{"compound": "Sc2SbBi", "space_group": "P63/mmc", "system": "at p = 1 GPa", "method": "PBEsol", "DOS near EF (about ±0.2 eV) [states/eV per atom]": 0.240}
{"compound": "TeSeO6", "space_group": "R-3", "system": "uniaxial [0001] strain of +2.4%, laterally clamped", "method": "evGW0@r2SCAN", "calculated E_gap [eV]": 2.63}